Computed values

Calculations on a self-trapped hole polaron in Cu2CdSiTe2Se2 (Fmm2, No. 42) with r2SCAN+rVV10 (remark: no self-trapped carrier was found) yield a trapping energy of 0.00 eV.